DFT results

At the r2SCAN+rVV10 with HSE06 band edges level, the Li2CO3(001)/Au(111) interface shows an electron barrier of 4.61 eV.